tetragonal Au2 La1 Si2 [I4/mmm] (element: Au) was studied in r2SCAN, harmonic, where its RMS displacement of Au along one axis at 298 K (r2SCAN) equals 0.102 Å.